PBE predicts that P substituting for S in ZnS (space group R3m) (under -1% of biaxial strain in the (111) plane, 1 in 16) has a computed widest gap near the Fermi level of 2.032 eV and a computed gap between filled and empty levels of 0.000 eV. In the lab, undoped ZnS (phase not stated) shows a band gap of 3.7 eV (298 K).